DFT results

GGA-PBE gives zinc-blende SiSn(110) (hydrogen-terminated film, 12.7 Å thick) an ionization potential (IP) of 4.49 eV.
GGA-PBE predicts that the (010) surface of W2GeSi3 [Amm2] (9.1 Å film) has a DOS within ~0.2 eV of E_F of 0.521 states/eV per atom.
PBE+D3 predicts that Ga4SeS3 [Cm, monoclinic] has a calculated band-gap energy of 1.39 eV.
GGA-PBE gives TaNbC2 [R-3m, rhombohedral] a volume of 11.2 Å3/atom.
GGA-PBE predicts that TiVSi4(010) [P21/m, monoclinic] (film thickness 5.3 Å) has a calculated band-gap energy of 0.00 eV.
GGA-PBEsol gives a two-dimensional (2D) nanosheet of Al5InTeSe3S2 a mean 2D Young's modulus of 66.10 N/m.
GGA-PBEsol predicts that BaSrTi2O6 [R3m] (remark: doubtful: the cell and its end members may not have kept one structure) has an energy relative to the composition-weighted average of BaTiO3 and SrTiO3 in their R3m forms of 7.710 meV atom⁻¹.
GGA-PBEsol predicts that the (001) surface of NiAl2 [Immm] (8.0 Å film) has a work function of 4.16 eV.
GGA-PBEsol gives NaGaSiGeO6 [C2] an electron effective mass m* of 0.38 m₀.
GGA-PBEsol predicts that TaRuO4 [Pmmm, orthorhombic] has a calculated band-gap energy of 0.00 eV.
PBE+D3(BJ) predicts that LaSnPb2 [P4/mmm, tetragonal] has a volume of 28.5 Å3/atom.
GGA-PBE predicts that Al2NP(11-20) [P3m1, trigonal] (film thickness 5.2 Å) has an electron affinity of 3.97 eV.
MACE-MPA-0+D3(BJ) (machine-learned potential) predicts that a two-dimensional (2D) nanosheet of BiSb3Te6 [Pm, monoclinic] (2 layers thick) has a cleavage energy E_cl of 0.50 J/m^2.
HSE06@PBE gives CdZnTe2(110) [I-42d, tetragonal] (film thickness 4.5 Å) a calculated minimum direct energy gap of 2.900 eV.
PBE+D3(BJ) predicts that neutral Cu_i in WMoSe4 [P-6m2, hexagonal] (biaxially strained by +3% in the (0001) plane, cell of 24 atoms) has a max. displacement of host atoms of 0.204 angstrom.
GGA-PBEsol predicts that SnGeO4(010) [P21/c, monoclinic] (film thickness 9.8 Å) has a specific surface energy of 1.42 J/m^2.